Calculated properties

DFT (PBEsol) predicts that Sc4Sb2PS [P4/mmm] has a formation energy of -1.3 eV per atom.
RPA@r²SCAN predicts that NiAuPd3Al [P-6m2] has a formation energy of -0.3 eV per atom.
LAK gives AgYSe2 [R-3m] a formation energy of -1.4 eV per atom.
r2SCAN meta-GGA gives Li3AsS3Te [R3m] a formation energy of -0.8 eV per atom.
r2SCAN meta-GGA predicts that WCr4Al [F-43m] has a formation energy of 0.1 eV per atom.
PET-OMat-S (machine-learned potential) predicts that MgMoTiC [P63mc] has a formation energy of -0.3 eV per atom.
r2SCAN meta-GGA predicts that PbSnSe3 [P4/mbm] has a formation energy of -0.3 eV per atom.
DFT (PBEsol) gives Al3B3N4As2 [P3m1] a formation energy of -0.5 eV per atom.